Calculated properties

With DFT (PBEsol), we obtain for CsSbI4 (space group Cmmm) a computed direct gap Eg,dir of 1.449 eV.